Simulation summary

When wurtzite Al0.67Sc0.33N with Mg on 4.17% of the cation sites and O on 4.17% of the anion sites (stress-free, one quasi-random Al30Sc16Mg2N46O2 cell, uniform polarization reversal through the layered hexagonal structure) is calculated with r²SCAN (remark: the same calculation in r2SCAN+rVV10 missed its lab check; real films switch at far lower fields), the forward-switching intrinsic Ec, from the steepest gradient of the energy–polarization path is 11.5 MV/cm and the intrinsic coercive field from the maximum slope of the switching path, backward is 11.6 MV/cm. When polar orthorhombic (Pca21) Hf0.5Zr0.5O2 with Ti on 6.25% of the cation sites ((001) film at -3% biaxial strain, one quasi-random Hf15Zr15Ti2O64 cell, uniform polarization reversal with the polar and spacer layers swapping roles) is calculated with LDA (remark: the same calculation in r2SCAN+rVV10 missed its lab check; real films switch at far lower fields), the forward-switching intrinsic Ec, from the steepest gradient of the energy–polarization path is 15.7 MV/cm and the intrinsic coercive field from the maximum slope of the switching path, backward is 15.9 MV/cm. When ZrO2 (polar orthorhombic, Pca2_1) co-doped with Gd on 6.25% and Si on 3.12% of cation sites, with charge-compensating vacancies on 1.56% of the O sublattice (cell relaxed to zero stress, single Zr29Gd2SiO63 SQS, all units switched together via the tetragonal structure) is calculated with PBEsol (remark: the same calculation in r2SCAN+rVV10 missed its lab check; real films switch at far lower fields), the forward-switching intrinsic Ec, from the steepest gradient of the energy–polarization path is 9.1 MV/cm and the intrinsic coercive field from the maximum slope of the switching path, backward is 6.1 MV/cm. When wurtzite ZnO with Mg on 75% of the cation sites (stress-free, one quasi-random Mg36Zn12O48 cell, uniform polarization reversal through the layered hexagonal structure) is calculated with r²SCAN (remark: the same calculation in r2SCAN+rVV10 missed its lab check; real films switch at far lower fields), the forward-switching intrinsic Ec, from the steepest gradient of the energy–polarization path is 12.0 MV/cm and the intrinsic coercive field from the maximum slope of the switching path, backward is 12.1 MV/cm.